First-principles data

## InGaZnO4 (amorphous), O atom (bonded to 2 Ga and 1 Zn; 2.92 Å from the defect) at an O vacancy holding two H (charge 0; as two H on metals; the missing O was bonded to 2 Ga and 1 Zn; nearest metals Ga at 1.7 Å, Ga at 1.9 Å, Zn at 2.0 Å, Zn at 3.8 Å and In at 3.9 Å)
r²SCAN results
remark: not checked against measurements; a learned potential made the glass; with the core hole its sign may differ
initial-state O 1s core-level shift (CLS) from the mean O binding energy in the defect-free film: 0.28 eV
defect-induced initial-state shift in the O 1s binding energy of the same atom: -0.03 eV